Compound & Case & Functional & Remark & ⁶⁷Zn NQCC (C_Q) [MHz] \\
\hline
underdense amorphous InGaZnO$_4$ of density 4.75 g/cm³ & Zn atom (bonded to 4 O; 2.47 Å from the defect) at interstitial H (charge +1; as a hydroxyl; nearest metals Zn at 2.5 Å, In at 2.6 Å, Zn at 2.6 Å, In at 2.8 Å and In at 3.0 Å) & LAK on r2SCAN geometries & such values missed their lab check; a learned potential made the glass & -23.9 \\